Within r²SCAN, interstitial H in a TiN(001)/m-HfO2(010)/TiN(001) stack with an excess of 3.7 O per nm² (2.2 Å from the electrode's outer plane at interface 1, 9.4×10¹³ per cm²) (remark: one site in one model) is found to have a Bader electrons gained by the electrode from the defect of 0.48, a shortest bond distance from the H atom, to a neighboring O of 0.970 angstrom and a q_B(H), the net Bader charge of 0.60 e. Within LAK, N_O in orthorhombic Hf0.5Zr0.5O2 between TiN(111) electrodes with 5.6 extra O per nm² (6.3 Å from the electrode's outer plane at interface 1, in the orthorhombic Hf0.5Zr0.5O2, at a site bonded to 2 Hf + 1 Zr, 6.3×10¹³ per cm²) (remark: one site in one model; the defect moves or rebonds away from this site) is found to have a Bader electrons gained by the electrode from the defect of -0.38 and a q_B(N), the net Bader charge of -1.75 e. interstitial C in a TiN(001)/m-ZrO2(010)/TiN(001) stack with an excess of 5.5 O per nm² (1.3 Å from the electrode's outer plane at interface 1, 9.2×10¹³ per cm²) was studied in r²SCAN (remark: one site in one model), where its Bader electrons gained by the electrode from the defect equals 1.62, its shortest bond distance from the C atom, to a neighboring O equals 1.28 angstrom and its q_B(C), the net Bader charge equals 2.04 e. Within GGA-PBEsol, an O vacancy in a stack of monoclinic HfO2(010) sandwiched between W(110) electrodes, with an excess of 5.6 O per nm² (1.9 Å from the electrode's outer plane at interface 2, at a site bonded to 2 Hf + 1 W, 9.4×10¹³ per cm²) (remark: one site in one model) is found to have a Bader electrons gained by the electrode from the defect of 0.75. Within GGA-PBEsol, Cl on O's site in a stack of orthorhombic Hf0.5Zr0.5O2 between W(001) electrodes with 6.0 more O per nm² (1.5 Å from the electrode's outer plane at interface 1, at a site bonded to 1 W + 2 Zr, 7.5×10¹³ per cm²) (remark: one site in one model; the defect moves or rebonds away from this site) is found to have a Bader electrons gained by the electrode from the defect of 0.41 and a q_B(Cl), the net Bader charge of -0.68 e. Within GGA-PBEsol, interstitial N in a stack of monoclinic HfO2(010) between Pt(111) electrodes (1.2 Å from the electrode's outer plane at interface 1, 9.4×10¹³ per cm²) (remark: one site in one model) is found to have a Bader electrons gained by the electrode from the defect of -0.83 and a q_B(N), the net Bader charge of -0.97 e.